First-principles data

At the r2SCAN+rVV10 level, Y5AsTe4 (space group I4/mmm, no. 139) shows a ΔEf of -1.63 eV/atom. According to DD-r2SCANH with spin-orbit coupling, LuZnPO (space group R-3m, no. 166) has a computed bandgap energy of 1.93 eV. According to r²SCAN, a C14H3F4(0001) slab (space group P-6, no. 174) has a γ_surf of 0.18 J/m2. At the r2SCAN, for the best-conducting or the mean polarisation level, AlTi7N8 (aluminum titanium nitride) (space group P4/mmm, no. 123) shows a lowest plasmon energy for the electric field along the most conductive direction or averaged over directions of 2.62 eV. According to r2SCAN+rVV10, WMoS4 (space group P-3m1) has a ΔEf of -0.95 eV/atom. At the HSE06 level, AlV3O6F2 (space group C2/m, no. 12) (remark: without scattering by spins) shows an a-axis lattice thermal conductivity at 300 K (BTE, HSE06) of 23.33 W/(m·K), a b-axis lattice thermal conductivity at 300 K (HSE06, phonon BTE) of 25.25 W/(m·K), a lattice part of the thermal conductivity parallel to c at 300 K (Boltzmann transport theory, HSE06 hybrid DFT) of 34.44 W/(m·K), a κL,avg (300 K, isotopically pure, BTE, HSE06) of 25.33 W/(m·K) and a κL along the highest-κL direction (BTE, HSE06, 300 K) of 34.44 W/(m·K). According to r2SCAN+rVV10, Rb2ErGaF6 (rubidium erbium gallium fluoride) (space group Fm-3m, no. 225) has a ΔEf of -3.28 eV/atom. At the Boltzmann transport with scattering in proportion to the density of states (r2SCAN's bands fitted to HSE06's, with spin-orbit coupling) level, ordered Na0.5Li0.5Ag3NiPdO6 (space group R3, no. 146) (temperature: 600, bands: hse06, doping: 19) shows a Seebeck coefficient at 600 K and an electron concentration of 10¹⁹ cm⁻³ (scattering rate proportional to the DOS) of -472 μV K⁻¹ and a p-type Seebeck coefficient S (10¹⁹ cm⁻³, 600 K, DOS-proportional scattering) of 497 μV K⁻¹. At the r²SCAN level, PdGaO2 (palladium gallium oxide) (space group R-3m, no. 166) shows a magnetic moment of 0.00 μB per atom. At the r2SCAN+rVV10 level, CoHf3Ti3TaO16 (space group P1) shows a compression modulus of 207 GPa. At the r²SCAN level, C49 HfSi2 (space group Cmcm, no. 63) shows a compression modulus of 136 GPa. At the r2SCANh level, Ca4GeN4 (space group I-4, no. 82) shows a computed bandgap energy of 1.08 eV.